Computed values

Task: estimate the r²SCAN result for a neutral O interstitial in Ti6TaAlC4 in P-6m2 (48-atom cell, from the pure elements).
Answer: formation energy -5.3 eV

Task: estimate the r2SCAN+SOC result for a neutral Nb-on-Al antisite defect (site 6 of 6) in TaNb3Al12 in P2/m (32-atom supercell, referenced to the pure elements) (remark: doubtful: it includes the strain energy of another functional's geometry).
Answer: formation energy 1.3 eV

Task: estimate the r²SCAN result for a neutral B interstitial defect in Y3In4 in R-3 (Y-rich case, periodic cell with 28 atoms).
Answer: formation energy 1.2 eV

Q: What does GGA-PBEsol give for a neutral Si vacancy (4-fold site) in Sr2Au4InSi3 in P-4m2 (30-atom supercell, referenced to the pure elements)?
A: The formation energy is 0.6 eV.

Q: What does r2SCAN+SOC give for a neutral Zn vacancy (site 4 of 6) in HgZn6S5Se2 in R3m (42-atom supercell, referenced to the pure elements) (remark: doubtful: it includes the strain energy of another functional's geometry)?
A: The formation energy is 4.3 eV.

Q: What does GGA-PBEsol give for a neutral Ga vacancy (6-fold site) in Pt6Ga8Si in R-3 (30-atom supercell, referenced to the pure elements) (remark: doubtful)?
A: The formation energy is 1.0 eV.

Task: estimate the HSE result for a neutral Rh-on-In antisite defect in Mg6RhIn2 in P31m (54-atom supercell, referenced to the pure elements) (remark: doubtful: it includes the strain energy of another functional's geometry).
Answer: formation energy -0.6 eV

Task: estimate the DFT-LDA result for a neutral Ca vacancy in LiCaCl3 in R3c (40-atom supercell, referenced to the pure elements) (remark: doubtful: it includes the strain energy of another functional's geometry).
Answer: formation energy 10.3 eV

Q: What does PET-OMat-S (machine-learned potential) give for a neutral Ag vacancy (site 3 of 3) in Ag5Cu in P4/mmm (24-atom cell, Cu-rich)?
A: The formation energy is 0.9 eV.

Q: What does r²SCAN give for a neutral Cu vacancy (site 2 of 2) in Cu6ZnGa in P-6m2 (24-atom supercell, referenced to the pure elements)?
A: The formation energy is 0.8 eV.

Task: estimate the r2SCAN-L result for a neutral Zr-on-Pd antisite defect (site 3 of 4) in MgZr2Pd9 in P4/mmm (24-atom supercell, referenced to the pure elements) (remark: doubtful: it includes the strain energy of another functional's geometry).
Answer: formation energy 1.9 eV

Task: estimate the GGA-PBEsol result for a neutral W vacancy in NbVW in Imma (36-atom supercell, referenced to the pure elements).
Answer: formation energy 3.6 eV

Task: estimate the GGA-PBEsol result for a neutral H interstitial defect in In6GaP4As3 in Cm (28-atom supercell, referenced to the pure elements) (remark: doubtful: it relaxed to a cell whose proportions differ from the given one's by over 8%).
Answer: formation energy 1.2 eV

Q: What does r²SCAN give for a neutral O vacancy (4-fold site) in RbScS2O8 in P-3 (36-atom supercell, referenced to the pure elements)?
A: The formation energy is 2.6 eV.

Q: What does DFT-LDA give for a neutral Se vacancy (next to 3 W) in TaW3S4Se4 in Pmm2 (24-atom cell, from the pure elements) (remark: doubtful: it includes the strain energy of another functional's geometry)?
A: The formation energy is 3.6 eV.

Task: estimate the r2SCAN-L result for a neutral La vacancy (next to 8 La and 4 Mg) in MgLa2Y in P4mm (32-atom supercell, referenced to the pure elements) (remark: doubtful: it includes the strain energy of another functional's geometry).
Answer: formation energy 1.5 eV

Task: estimate the MACE-MPA-0 (machine-learned potential) result for a neutral Si vacancy (next to 4 Ni and 6 Si) in TiNiSi4 in C2/m (36-atom supercell, referenced to the pure elements).
Answer: formation energy 0.9 eV

Q: What does GGA-PBEsol give for a neutral La-on-Ir antisite defect (site 3 of 3) in La2Ir4RhGe3 in P-4m2 (30-atom supercell, referenced to the pure elements)?
A: The formation energy is 1.6 eV.

Q: What does SOGGA give for a neutral Bi vacancy in SrBi2Al2O7 in R32 (48-atom supercell, referenced to the pure elements) (remark: doubtful: it includes the strain energy of another functional's geometry)?
A: The formation energy is 7.9 eV.

Task: estimate the HSE result for a neutral H interstitial defect in Fr2KNiF6 in I4/mmm (30-atom supercell, referenced to the pure elements) (remark: doubtful: it includes the strain energy of another functional's geometry).
Answer: formation energy 2.2 eV

Task: estimate the GGA-PBEsol result for a neutral Sc-on-Au antisite in YScAuAg in F-43m (32-atom cell, from the pure elements).
Answer: formation energy 2.2 eV

Q: What does r²SCAN give for a neutral Bi vacancy (next to 3 Au and 3 Cu) in AuCu3Sn2Bi2 in P3m1 (32-atom supercell, referenced to the pure elements)?
A: The formation energy is 0.9 eV.

Q: What does r2SCAN+D4 give for a neutral In vacancy (site 2 of 3) in In3Al5PAs7 in Pm (32-atom supercell, referenced to the pure elements) (remark: doubtful)?
A: The formation energy is 3.9 eV.

Task: estimate the GGA-PBEsol result for a neutral Co vacancy (next to 4 Al and 4 Ga) in Co4GaAl3 in Pmmm (32-atom supercell, referenced to the pure elements).
Answer: formation energy 0.7 eV

Q: What does r²SCAN give for a neutral Nb-on-Al antisite defect in Nb4Mn5Al in P4/mmm (40-atom supercell, referenced to the pure elements) (remark: doubtful)?
A: The formation energy is 0.6 eV.

Q: What does PET-OMAD-S (machine-learned potential) give for a neutral Se vacancy (next to 2 Hf and 1 Ta) in TiHfTaSe6 in P1 (36-atom supercell, referenced to the pure elements) (remark: doubtful: it includes the strain energy of another functional's geometry)?
A: The formation energy is 2.6 eV.

Q: What does PBEsol+D3(BJ) give for a neutral Se vacancy in BaAl2S2Se2 in Cccm (42-atom supercell, referenced to the pure elements) (remark: doubtful: it includes the strain energy of another functional's geometry)?
A: The formation energy is 3.5 eV.

Q: What does mBEEF give for a neutral Sb-on-In antisite defect (site 1 of 3) in In5GaP4Sb2 in C222 (24-atom supercell, referenced to the pure elements) (remark: doubtful: it includes the strain energy of another functional's geometry)?
A: The formation energy is 1.9 eV.

Task: estimate the GGA-PBEsol result for a neutral Ga vacancy (3-fold site) in Ga2Al4N3P3 in Cm (24-atom supercell, referenced to the pure elements) (remark: doubtful).
Answer: formation energy 4.4 eV

Task: estimate the HSE result for a neutral Zr vacancy (site 2 of 5) in Zr12In3Ga in P4/mmm (32-atom supercell, referenced to the pure elements) (remark: doubtful: it includes the strain energy of another functional's geometry).
Answer: formation energy 1.5 eV

Q: What does r²SCAN give for a neutral O vacancy (site 1 of 3) in Ag6Mo2O7F3Cl in P3m1 (38-atom supercell, referenced to the pure elements) (remark: doubtful: it includes the strain energy of another functional's geometry)?
A: The formation energy is 3.1 eV.

Q: What does SCAN give for neutral interstitial Si in Sn6Ge7Si3 in Pm (32-atom supercell, referenced to the pure elements) (remark: doubtful: it includes the strain energy of another functional's geometry)?
A: The formation energy is 2.2 eV.